formula  space group  system  functional  remark  result
amorphous InZnO_x (In/Zn = 1/3)  -  O atom (bonded to 1 In and 3 Zn; 2.61 Å from the defect) at interstitial H (charge -1; as H on metal; nearest metals Zn at 1.6 Å, Zn at 1.7 Å, Zn at 2.6 Å, Zn at 2.6 Å and Zn at 2.8 Å)  HSE06 on r2SCAN geometries  such values missed their lab check; a learned potential made the glass; usually not the lowest form at this charge; includes a lasting rearrangement of the glass; the sign means little, as η is near 1  ¹⁷O QCC (C_Q) -2.06 MHz
Cu  Fm-3m  free-standing 0.61 nm diameter [100] nanowire, 9 atoms per repeat, 300 K, current along the wire, by projection on atomic spheres  DFT-r2SCAN  -  ballistic conductance projected onto the under-coordinated atoms, normalised to the total 86.0 %
amorphous CaMgSi2O6  -  reaction Ca-O + H2O → Ca-OH + H-O of one molecule with one Ca-O bond, at one 2.36 Å bond picked as typical, with the attacked Ca bonded to 6 O, and the leaving O to 1 Si, 1 Mg and 1 Ca at angles of 104° and 129° to the bond  rev-vdW-DF2 on r2SCAN+rVV10 geometries  not checked against measurements; a learned potential made the glass; other bonds change too; the search is unsure in glasses with a metal  energy of the pre-reaction complex relative to the gas-phase molecule and the bare glass -0.85 eV
NH<sub>3</sub> on the bare GaAs(110) surface  -  coverage 0.74 per nm², intact  r2SCAN+rVV10  -  net Bader charge of the adsorbate 0.09 e; vacuum energy level shift on adsorption -0.53 eV
spinel Rh<sub>2</sub>CuS<sub>4</sub>  -  r2SCAN structure  LAK  -  ρλ at constant λ 25.8 ×10⁻¹⁶ Ω m²
4H-carborundum  P6<sub>3</sub>mc  Ru<sub>C</sub>, on the 2a site with 4 Si neighbours at a mean 1.89 Å  DFT-HSE06  -  zero-phonon line for electron capture in charge state +1 2.19 eV; Franck-Condon shift d<sub>FC</sub> for capture of an electron by a center of charge +1 0.54 eV; average phonon energy for electron capture in charge state +1 66 meV; classical electron capture barrier ΔE<sub>b</sub> (initial charge +1) 1.28 eV; emission peak energy for radiative electron capture in charge state +1 1.65 eV; 300 K emission peak width (FWHM) for capture of a CBM electron by the +1 charge state 0.48 eV
hexagonal La2O3  P-3m1  Sb migration by the interstitial mechanism, path: the lowest for long-range travel within one plane, charge -1  DFT-PBEsol  not checked against measurements  lowest principal component of the activation elastic dipole tensor, transition state minus the orientation average of the ground state (positive if the crystal expands) 1.3 eV; middle principal value of the elastic dipole difference between the transition state and the orientational average of the ground state, positive for expansion 2.5 eV; largest principal value of the saddle-point elastic dipole tensor relative to the orientationally averaged ground-state dipole tensor (positive for lattice expansion) 11.1 eV
gaseous SnMe⁺  -  singlet, cation of: methyltin  ωB97X-D3(BJ)  -  tin–carbon distance 2.110 angstrom
2H-tungsten(IV) selenide  -  Rh<sub>W</sub>  r2SCAN+rVV10  -  nearest-neighbor Rh-Se distance (charge state +1) 2.45 angstrom; Rh dopant offset from the lattice site at q = +1 0.24 angstrom; nearest-neighbor Rh-Se distance (charge state -1) 2.40 angstrom; Rh dopant offset from the lattice site at q = -1 0.60 angstrom
amorphous InGaZnO<sub>4</sub>  -  Ga atom (neighbours O at 1.82, 1.84, 1.86 and 1.87 Å; nearest metal Zn at 2.98 Å; 1.94 Å from the defect) at an O vacancy (charge +2; the missing O was bonded to 1 In and 2 Ga; nearest metals Ga at 1.9 Å, Ga at 2.2 Å, In at 2.3 Å, Zn at 2.8 Å and Zn at 2.9 Å)  LAK ΔSCF on r2SCAN geometries  not checked against measurements; a learned potential made the glass; without the cell's charged background, about 0.2 eV higher per unit of positive charge  E<sub>B</sub>(Ga 2p) − ⟨E<sub>B</sub>(Ga 2p, defect-free film)⟩ 0.15 eV
amorphous SiO<sub>2</sub> with 4.1 OH/nm²  -  bis(cyclopentadienyl)dimethylhafnium adsorbed on a full inhibitor layer of trimethoxy(propyl)silane (bound by Si(nPr)(OMe)3 + H* → SiC5H13O2* + CH4O; 2.8 per nm²), 1.45 nm² cell  transition-state theory on ωB97M-V//r2SCAN+rVV10  not checked against measurements; one patch of a glass that a learned potential made; the slab has a lower form; with estimated vibrations  lg(k<sub>des</sub>/s⁻¹), molecular desorption, T = 150 °C 10.8; lg(k<sub>des</sub>/s⁻¹), molecular desorption, T = 250 °C 12.1; lg(k<sub>des</sub>/s⁻¹), molecular desorption, T = 350 °C 13.0
gaseous SiMe(OH)2  -  name: dihydroxo(methyl)silicon  binary-encounter-Bethe (BEB) theory on Hartree-Fock orbitals with an ωB97M-V threshold  not checked against measurements  electron-impact total ionization cross section (TICS) at 8 eV 0.0661 Å²; electron-impact total ionization cross section (TICS) at 10 eV 0.362 Å²; electron-impact total ionization cross section (TICS) at 12 eV 0.621 Å²; electron-impact total ionization cross section (TICS) at 15 eV 1.13 Å²; electron-impact total ionization cross section (TICS) at 20 eV 2.96 Å²; electron-impact total ionization cross section (TICS) at 30 eV 5.89 Å²
one Y atom on free-standing graphene with a divacancy rebuilt as three pentagons and three heptagons  -  -  RPBE on r2SCAN+rVV10 geometries  not checked against measurements; an electronic state is unsure  penetration barrier through the sheet from the landing site 6.05 eV
gas-phase dissociation Cu(acac)(NH3) → Cu(NH3) + acac  -  acac: acetylacetonato  PBE0-D3(BJ)//ωB97X-D3(BJ)  not checked against measurements  ΔE<sub>diss</sub>(0 K) 3.91 eV
porous organosilicate glass (SiCOH) with a CH3:Si ratio of 2:3 (Si<sub>27</sub>C<sub>18</sub>O<sub>45</sub>H<sub>54</sub> model)  -  one CO2 molecule, at one cell's bottleneck, centred 2.39 Å from the nearest atom of the undisturbed glass, closest contact O to H 2.54 Å  r2SCAN+rVV10  the glass is a bond-switching model; the gas only turns or shifts at the saddle; a lower path may be missing; the top is approximate, as no saddle converged  distance covered in the barrier-crossing hop 0.3 angstrom; maximum net host-atom displacement Δr<sub>max</sub> for the jump 0.1 angstrom; E<sub>TS</sub> − E(shallower site) for that single hop at coarser settings 0.00 eV; migration energy E<sub>m</sub> for that individual jump from its deeper side, computed with coarser settings 0.01 eV
amorphous HfO2 with 6.7 OH per nm²  -  reaction [C4H12NSi]* + Ru(tmm)(CO)3 → [C4H12NSi]Ru(tmm)(CO)2* + CO (Ru(tmm)(CO)3 = tricarbonyl(trimethylenemethane)ruthenium) at a full inhibitor layer of bis(dimethylamino)dimethylsilane (bound by SiMe2(NMe2)2 + H* → SiC4H12N* + C2H7N; 1.7 per nm²), 1.19 nm² cell  HSE06-D3(BJ)//r2SCAN+rVV10  not checked against measurements; one patch of a glass that a learned potential made  energy of the adsorbed products relative to the separated reactants 1.04 eV; ΔE<sub>r</sub> for non-interacting reactants going to non-interacting products 1.04 eV
vanadium(III) nitride  P-6m2  migration of the hydrogen interstitial, at the highest saddle for diffusion along [001], H next to 1 N  DFT-r2SCAN  -  q<sub>Bader</sub>(H) 0.37 e; hydrogen atomic volume V from Bader partitioning 1.4 Å³
adsorbed Cl atom (Cl_ad) on free-standing monolayer 1T-HfS<sub>2</sub>  -  -  rev-vdW-DF2  -  q at E<sub>F</sub> = E<sub>VBM</sub> + E<sub>g</sub>/2 -1 e
O adatom on Cp-covered Rh(111) (1.3 Cp nm⁻²)  -  1.57 nm² cell  r2SCAN+rVV10//rev-vdW-DF2  the same calculation in rev-vdW-DF2 missed its lab check on clean surfaces; the slab's lower magnetic state isn't used  formation energy relative to H<sub>2</sub>O(g) and H<sub>2</sub>(g) 0.17 eV
gas-phase reaction GaEt3 + H2S → GaEt2(SH) + C2H6  -  -  PBE0-D3(BJ)  not checked against measurements  reaction enthalpy at 298 K -127.0 kJ/mol; entropy of reaction at 298 K and 1 bar -4 J/(mol K)
MeNH2 adsorbed on bare RuAl(110)  -  coverage 1.00 per nm², intact  rev-vdW-DF2  the same calculation in r2SCAN+rVV10 missed its lab check  binding energy to the surface (negative if bound) -1.24 eV
Ti-site co-substituted α-PbO<sub>2</sub>-type TiO<sub>2</sub> (1 La + 1 Ta, 8-f.u. cell)  -  lowest arrangement found, stress-free, space group C2  r2SCAN+rVV10  not checked against measurements; the α-PbO2-type cell is partly reconstructed; the α-PbO2-type cell's phonons weren't tested  smallest lattice constant 4.641 angstrom; intermediate lattice parameter 5.037 angstrom; length of the longest cell axis 5.499 angstrom; cell volume per formula unit 32.07 Å³; maximum displacement from an ideal lattice site 0.81 angstrom
two-atom system of uncharged Au and Tl in free space  -  lowest electronic state found, classical scattering by the repulsive part of the potential, by centre-of-mass energy  scalar-relativistic LDA  not checked against measurements  transport cross section at 100 eV 6.13 Å²; transport cross section at 300 eV 4.09 Å²; transport cross section at 1000 eV 2.41 Å²; transport cross section at 3000 eV 1.39 Å²
SiBr4 adsorbed on Si-terminated tetragonal MoSi2(112)  -  -  optB88-vdW//rev-vdW-DF2  the same calculation in rev-vdW-DF2 missed its lab check  ΔE<sub>ads</sub> (negative for stable adsorption) -0.65 eV; reaction energy to form it from the gases HBr, SiH<sub>4</sub> and H<sub>2</sub> -3.74 eV